Ti2WCu (P4/mmm)
functional: r2SCAN
electronic density of states near the Fermi level (within about 0.2 eV): 0.918 states/eV per atom
Fermi-surface average of v_F: 3.485 10⁵ m/s

PtAg2 (10-11) (P-3m1), film thickness 9.2 Å
functional: HSE06
remark: doubtful
electronic density of states near the Fermi level (within about 0.2 eV): 0.287 states/eV per atom

Sc3Pt2Al (100) (Immm), film thickness 5.3 Å
functional: r2SCAN+SOC
electronic density of states near the Fermi level (within about 0.2 eV): 0.616 states/eV per atom

EuCd2Sb2 (P-3m1)
functional: PBEsol+SOC
electronic density of states near the Fermi level (within about 0.2 eV): 0.783 states/eV per atom
maximum local spin moment: 6.569 Bohr magnetons
maximum absolute site-resolved orbital moment m_orb: 0.209 Bohr magnetons

Ni4Cu3Zn (I4/mmm), (100) surface, 9.9 Å film
functional: SOGGA
remark: doubtful
electronic density of states near the Fermi level (within about 0.2 eV): 1.452 states/eV per atom

Zr3Pt2PdZn3 (P-62m)
functional: HSE06
electronic density of states near the Fermi level (within about 0.2 eV): 0.518 states/eV per atom

CaCu4Zn4 (101) (I4/m), film thickness 15.1 Å
functional: HSE06
electronic density of states near the Fermi level (within about 0.2 eV): 0.325 states/eV per atom

MgTi2Ir2, (101) film, about 11 Å thick (on the ordered crystal's own axes), with Ru for the outermost Ir
functional: optPBE-vdW
electronic density of states near the Fermi level (within about 0.2 eV): 0.726 states/eV per atom

Zr2TiPdTe8 (Pm), freestanding sheet, 2L
functional: TM
electronic density of states near the Fermi level (within about 0.2 eV): 0.328 states/eV per atom

CoSe2, slab model of the (001) surface, around 10 Å in thickness
functional: LDA
electronic density of states near the Fermi level (within about 0.2 eV): 0.779 states/eV per atom

FePd5, (010) film, about 11 Å thick, with Pt for the outermost Pd
functional: WC
remark: doubtful
electronic density of states near the Fermi level (within about 0.2 eV): 0.946 states/eV per atom

Nb2Ni (I4/mcm)
functional: LDA
electronic density of states near the Fermi level (within about 0.2 eV): 1.221 states/eV per atom

LaCo2Ga5 (Immm)
functional: HSE06
electronic density of states near the Fermi level (within about 0.2 eV): 0.394 states/eV per atom

Hf2VS2Se4 (Cm)
functional: r2SCAN+D3(BJ)
electronic density of states near the Fermi level (within about 0.2 eV): 0.360 states/eV per atom
near-E_F spin polarization: 65.86 %
maximum local spin moment: 1.418 Bohr magnetons

Mn3P (001) (Cmcm), film thickness 3.4 Å
functional: r2SCAN+rVV10
remark: not the ground state
electronic density of states near the Fermi level (within about 0.2 eV): 0.488 states/eV per atom
near-E_F spin polarization: -2.30 %
maximum local spin moment: 3.922 Bohr magnetons

Sn2Ge3C (P3m1)
functional: optB88-vdW
electronic density of states near the Fermi level (within about 0.2 eV): 0.112 states/eV per atom

Mg2Zn3Al2 (C2/m)
functional: PBEsol+D3(BJ)
electronic density of states near the Fermi level (within about 0.2 eV): 0.308 states/eV per atom

Pd6Sn2Si (10-10) (P-62m), film thickness 12.0 Å
functional: vdW-DF-cx
electronic density of states near the Fermi level (within about 0.2 eV): 0.313 states/eV per atom

LaScPt2Ge2 (11-20) (P-3m1), film thickness 8.7 Å
functional: r2SCAN
electronic density of states near the Fermi level (within about 0.2 eV): 0.480 states/eV per atom

MnRh2Ga (110) (Fm-3m), film thickness 6.3 Å
functional: LDA
electronic density of states near the Fermi level (within about 0.2 eV): 0.836 states/eV per atom
maximum local spin moment: 3.975 Bohr magnetons

Ca3Pd4Sn2 (C2/m)
functional: PBEsol
remark: doubtful
electronic density of states near the Fermi level (within about 0.2 eV): 0.428 states/eV per atom

ScZrZn3 (Cmcm), (010) surface, 12.7 Å film
functional: HSE06
electronic density of states near the Fermi level (within about 0.2 eV): 0.545 states/eV per atom

Zr2V3Pt (10-10) (P63/mmc), film thickness 13.2 Å
functional: vdW-DF3-opt1
electronic density of states near the Fermi level (within about 0.2 eV): 1.262 states/eV per atom

Y5PdIn4 (110) (P4/mmm), film thickness 9.9 Å
functional: HISS
electronic density of states near the Fermi level (within about 0.2 eV): 0.532 states/eV per atom

Y2RhSn (100) (P21/m), film thickness 17.4 Å
functional: HISS
electronic density of states near the Fermi level (within about 0.2 eV): 0.495 states/eV per atom

Sc3Ru2PdIn3 (P-62m)
functional: r2SCAN+SOC
electronic density of states near the Fermi level (within about 0.2 eV): 0.753 states/eV per atom

Zr2TaSe5Te (Cm)
functional: r2SCAN+D3(BJ)
electronic density of states near the Fermi level (within about 0.2 eV): 0.354 states/eV per atom

MnIr5 (010) (Cmmm), film thickness 11.4 Å
functional: PBEsol
electronic density of states near the Fermi level (within about 0.2 eV): 1.017 states/eV per atom
near-E_F spin polarization: 14.53 %
maximum local spin moment: 2.141 Bohr magnetons

Ti3Ni5 (P4/mmm)
functional: vdW-DF3-opt2
electronic density of states near the Fermi level (within about 0.2 eV): 0.642 states/eV per atom

Pt7Ga2Sn (100) (I4/mmm), film thickness 8.1 Å
functional: mBEEF
electronic density of states near the Fermi level (within about 0.2 eV): 0.513 states/eV per atom

HfAgCuIn (110) (F-43m), film thickness 9.2 Å
functional: optB88-vdW
remark: doubtful
electronic density of states near the Fermi level (within about 0.2 eV): 0.560 states/eV per atom

WCr5 (C2/m)
functional: r2SCAN
electronic density of states near the Fermi level (within about 0.2 eV): 0.594 states/eV per atom